1. Sc2MgRh4Ga in P4/mmm: DFT-r2SCAN plasma energy 4.47 eV, Fermi-surface rms average of vF 6.16 ×10⁵ m/s, electrical resistivity times electron MFP 16.0 ×10⁻¹⁶ Ω m², minimum unscreened plasma frequency 4.47 eV, maximum plasma frequency 4.48 eV, resistivity–mean free path product along the best axis 16.0 ×10⁻¹⁶ Ω m²
2. ordered CaGe₀.₅Si₀.₅ in #11: DFT-r2SCAN plasma energy 2.81 eV, Fermi-surface rms average of vF 4.59 ×10⁵ m/s, electrical resistivity times electron MFP 30.8 ×10⁻¹⁶ Ω m², minimum unscreened plasma frequency 2.03 eV, maximum plasma frequency 3.40 eV, resistivity–mean free path product along the best axis 21.1 ×10⁻¹⁶ Ω m²
3. BaCuAuP in #129: DFT-r2SCAN plasma energy 4.14 eV, Fermi-surface rms average of vF 5.81 ×10⁵ m/s, electrical resistivity times electron MFP 20.3 ×10⁻¹⁶ Ω m², minimum unscreened plasma frequency 0.87 eV, maximum plasma frequency 5.03 eV, resistivity–mean free path product along the best axis 13.9 ×10⁻¹⁶ Ω m²
4. BaAu₁₁Ge in #12: DFT-r2SCAN plasma energy 4.09 eV, Fermi-surface rms average of vF 7.08 ×10⁵ m/s, electrical resistivity times electron MFP 22.0 ×10⁻¹⁶ Ω m², minimum unscreened plasma frequency 3.89 eV, maximum plasma frequency 4.39 eV, resistivity–mean free path product along the best axis 19.8 ×10⁻¹⁶ Ω m²
5. Co₄Ir in #74: DFT-r2SCAN plasma energy 4.67 eV, Fermi-surface rms average of vF 3.90 ×10⁵ m/s, electrical resistivity times electron MFP 11.2 ×10⁻¹⁶ Ω m², minimum unscreened plasma frequency 4.57 eV, maximum plasma frequency 4.81 eV, resistivity–mean free path product along the best axis 10.2 ×10⁻¹⁶ Ω m²
6. Mg₂TaAlB₈ in #191: DFT-r2SCAN plasma energy 5.08 eV, Fermi-surface rms average of vF 7.35 ×10⁵ m/s, electrical resistivity times electron MFP 15.3 ×10⁻¹⁶ Ω m², minimum unscreened plasma frequency 3.12 eV, maximum plasma frequency 5.81 eV, resistivity–mean free path product along the best axis 11.6 ×10⁻¹⁶ Ω m²
7. Sr₂Au₃Al in #69: DFT-r2SCAN plasma energy 4.26 eV, Fermi-surface rms average of vF 5.62 ×10⁵ m/s, electrical resistivity times electron MFP 17.7 ×10⁻¹⁶ Ω m², minimum unscreened plasma frequency 2.92 eV, maximum plasma frequency 4.88 eV, resistivity–mean free path product along the best axis 14.1 ×10⁻¹⁶ Ω m²
8. ZrTi₂AgN in #123: DFT-r2SCAN plasma energy 2.65 eV, Fermi-surface rms average of vF 3.15 ×10⁵ m/s, electrical resistivity times electron MFP 23.6 ×10⁻¹⁶ Ω m², minimum unscreened plasma frequency 2.33 eV, maximum plasma frequency 2.80 eV, resistivity–mean free path product along the best axis 20.9 ×10⁻¹⁶ Ω m²
9. CoZnGe in #131: DFT-r2SCAN plasma energy 5.61 eV, Fermi-surface rms average of vF 5.78 ×10⁵ m/s, electrical resistivity times electron MFP 9.76 ×10⁻¹⁶ Ω m², minimum unscreened plasma frequency 4.23 eV, maximum plasma frequency 6.19 eV, resistivity–mean free path product along the best axis 7.96 ×10⁻¹⁶ Ω m²
10. CaNiPtSi₂ in #119: DFT-r2SCAN plasma energy 4.95 eV, Fermi-surface rms average of vF 5.32 ×10⁵ m/s, electrical resistivity times electron MFP 11.3 ×10⁻¹⁶ Ω m², minimum unscreened plasma frequency 4.88 eV, maximum plasma frequency 4.99 eV, resistivity–mean free path product along the best axis 10.4 ×10⁻¹⁶ Ω m²
11. CaRhIn₂ in #63: DFT-r2SCAN plasma energy 4.65 eV, Fermi-surface rms average of vF 6.38 ×10⁵ m/s, electrical resistivity times electron MFP 15.3 ×10⁻¹⁶ Ω m², minimum unscreened plasma frequency 3.36 eV, maximum plasma frequency 5.22 eV, resistivity–mean free path product along the best axis 11.7 ×10⁻¹⁶ Ω m²
12. Y₂ZnSi₂ in #127: DFT-r2SCAN plasma energy 2.72 eV, Fermi-surface rms average of vF 4.55 ×10⁵ m/s, electrical resistivity times electron MFP 34.0 ×10⁻¹⁶ Ω m², minimum unscreened plasma frequency 2.38 eV, maximum plasma frequency 2.88 eV, resistivity–mean free path product along the best axis 33.9 ×10⁻¹⁶ Ω m²
13. Zr₁₂TiZn₃ in #123: DFT-r2SCAN plasma energy 2.59 eV, Fermi-surface rms average of vF 2.38 ×10⁵ m/s, electrical resistivity times electron MFP 18.9 ×10⁻¹⁶ Ω m², minimum unscreened plasma frequency 2.37 eV, maximum plasma frequency 2.69 eV, resistivity–mean free path product along the best axis 17.0 ×10⁻¹⁶ Ω m²
14. La₂Au₅Al₈Si₂ in #65: DFT-r2SCAN plasma energy 4.57 eV, Fermi-surface rms average of vF 6.54 ×10⁵ m/s, electrical resistivity times electron MFP 16.7 ×10⁻¹⁶ Ω m², minimum unscreened plasma frequency 2.88 eV, maximum plasma frequency 5.23 eV, resistivity–mean free path product along the best axis 13.2 ×10⁻¹⁶ Ω m²
15. TiPd₄Zn₂In in #123: DFT-r2SCAN plasma energy 4.89 eV, Fermi-surface rms average of vF 5.33 ×10⁵ m/s, electrical resistivity times electron MFP 11.7 ×10⁻¹⁶ Ω m², minimum unscreened plasma frequency 3.81 eV, maximum plasma frequency 5.35 eV, resistivity–mean free path product along the best axis 9.83 ×10⁻¹⁶ Ω m²
16. LaIn in #63: DFT-r2SCAN plasma energy 1.87 eV, Fermi-surface rms average of vF 2.21 ×10⁵ m/s, electrical resistivity times electron MFP 37.9 ×10⁻¹⁶ Ω m², minimum unscreened plasma frequency 1.67 eV, maximum plasma frequency 1.97 eV, resistivity–mean free path product along the best axis 30.8 ×10⁻¹⁶ Ω m²
17. Rh₃Cu₅ in #65: DFT-r2SCAN plasma energy 4.77 eV, Fermi-surface rms average of vF 3.57 ×10⁵ m/s, electrical resistivity times electron MFP 9.62 ×10⁻¹⁶ Ω m², minimum unscreened plasma frequency 4.51 eV, maximum plasma frequency 5.09 eV, resistivity–mean free path product along the best axis 8.40 ×10⁻¹⁶ Ω m²
18. Mg₅Pd₃Ag in #193: DFT-r2SCAN plasma energy 6.41 eV, Fermi-surface rms average of vF 8.98 ×10⁵ m/s, electrical resistivity times electron MFP 11.3 ×10⁻¹⁶ Ω m², minimum unscreened plasma frequency 6.11 eV, maximum plasma frequency 6.56 eV, resistivity–mean free path product along the best axis 11.1 ×10⁻¹⁶ Ω m²
19. Eu₃Cu₂Zn₂P₄ in #164: DFT-r2SCAN plasma energy 1.31 eV, Fermi-surface rms average of vF 2.36 ×10⁵ m/s, electrical resistivity times electron MFP 73.1 ×10⁻¹⁶ Ω m², minimum unscreened plasma frequency 0.65 eV, maximum plasma frequency 1.53 eV, resistivity–mean free path product along the best axis 54.0 ×10⁻¹⁶ Ω m²
20. TaPd5Au2 in I4/mmm: DFT-r2SCAN plasma energy 3.86 eV, Fermi-surface rms average of vF 5.07 ×10⁵ m/s, electrical resistivity times electron MFP 18.8 ×10⁻¹⁶ Ω m², minimum unscreened plasma frequency 3.68 eV, maximum plasma frequency 3.94 eV, resistivity–mean free path product along the best axis 17.4 ×10⁻¹⁶ Ω m²
21. L12 ErPt₃: DFT-r2SCAN plasma energy 5.03 eV, Fermi-surface rms average of vF 4.66 ×10⁵ m/s, electrical resistivity times electron MFP 10.6 ×10⁻¹⁶ Ω m²
22. ordered Ba₀.₅Sr₀.₅In₃ in #25: DFT-r2SCAN plasma energy 4.42 eV, Fermi-surface rms average of vF 7.97 ×10⁵ m/s, electrical resistivity times electron MFP 21.8 ×10⁻¹⁶ Ω m², minimum unscreened plasma frequency 1.59 eV, maximum plasma frequency 5.83 eV, resistivity–mean free path product along the best axis 14.4 ×10⁻¹⁶ Ω m²
23. Pd5AlI2 in I4/mmm: r²SCAN+rVV10 plasma energy 2.28 eV, Fermi-surface rms average of vF 3.42 ×10⁵ m/s, electrical resistivity times electron MFP 36.9 ×10⁻¹⁶ Ω m², minimum unscreened plasma frequency 1.32 eV, maximum plasma frequency 2.64 eV, resistivity–mean free path product along the best axis 28.9 ×10⁻¹⁶ Ω m²
24. Hf₆MoPt in #139: DFT-r2SCAN plasma energy 3.49 eV, Fermi-surface rms average of vF 2.99 ×10⁵ m/s, electrical resistivity times electron MFP 13.2 ×10⁻¹⁶ Ω m², minimum unscreened plasma frequency 2.65 eV, maximum plasma frequency 3.84 eV, resistivity–mean free path product along the best axis 11.2 ×10⁻¹⁶ Ω m²